Calculated properties

crystal & case & theory & remark & Maxwellian electron-impact ionization rate coefficient at T$_e$ = 2 eV [m³/s] & Maxwellian electron-impact ionization rate coefficient at T$_e$ = 3 eV [m³/s] & Maxwellian electron-impact ionization rate coefficient at T$_e$ = 5 eV [m³/s] & Maxwellian electron-impact ionization rate coefficient at T$_e$ = 10 eV [m³/s] \\
\hline
gaseous SiOCl(OH) & name: chloro(hydroxo)oxosilicon & binary-encounter-Bethe (BEB) theory on G0W0 levels//ωB97X-D3(BJ) & not checked against measurements & 1.1e-16 & 1.2e-15 & 9.3e-15 & 5.6e-14 \\
gaseous P(NMe2)3 & name: tris(dimethylamino)phosphine & binary-encounter-Bethe (BEB) theory on G0W0 levels//ωB97X-D3(BJ) & not checked against measurements & 1.3e-15 & 7.9e-15 & 4.5e-14 & 2.2e-13 \\
gaseous Ir(PMe3) & name: (trimethylphosphine)iridium & binary-encounter-Bethe (BEB) theory on G0W0 levels//ωB97X-D3(BJ) & not checked against measurements & 2.8e-15 & 1.3e-14 & 5.7e-14 & 2.2e-13 \\
gaseous SnMe3(NHtBu) & name: (tert-butylamido)trimethyltin & binary-encounter-Bethe (BEB) theory on G0W0 levels//ωB97X-D3(BJ) & not checked against measurements & 8e-16 & 6.2e-15 & 4e-14 & 2e-13 \\